Simulation summary

When K₂BiAsSnS₆ (P3, No. 143) is calculated with r2SCAN, the hole mass (harmonic mean over directions) is 0.854 m_e. When a sheet of 4H-CdI₂ (P6₃mc, No. 186) (2 layers) is calculated with r2SCAN+D4, the hole mass (harmonic mean over directions) is 0.647 m_e. We ran LDA on a sheet of AlSe (C2/m) (1 layer) and found that its hole mass (harmonic mean over directions) is 0.768 m_e. When ZrHfGeSiO8 (Pmmm) is calculated with r2SCAN, the hole mass (harmonic mean over directions) is 2.535 m_e and the highest zone-centre vibration of the computed cell is 913.7 cm⁻¹. We ran PBE+D3(BJ) on the manganese rhenium sulfide MnReS₄ (P1̄, No. 2) and found that its hole mass (harmonic mean over directions) is 1.328 m_e. When a sheet of 1T-HfS₂ (3 layers) is calculated with PBE, the hole mass (harmonic mean over directions) is 0.293 m_e. When LaScY2O6 (Cm) is calculated with optB88-vdW (remark: doubtful), the hole mass (harmonic mean over directions) is 1.108 m_e. When BaSrZr2O6 (Amm2) is calculated with AM05 (remark: doubtful), the hole mass (harmonic mean over directions) is 1.520 m_e. We ran optB88-vdW on Zn₃CdS₃Se (Cm, No. 8) and found that its hole mass (harmonic mean over directions) is 0.330 m_e and its energy of mixing from Zn4S3Se and Cd4S3Se in the Cm structure is 17.97 meV/atom. We ran LDA on Ge₂PBr (Pmn2₁, No. 31) and found that its hole mass (harmonic mean over directions) is 0.407 m_e. When HfZrGe₂O₈ (I4̄, No. 82) is calculated with PBE (remark: doubtful), the hole mass (harmonic mean over directions) is 1.465 m_e. When Cs₄Sb₃P₃ (Cm, No. 8) is calculated with PBE, the hole mass (harmonic mean over directions) is 0.572 m_e.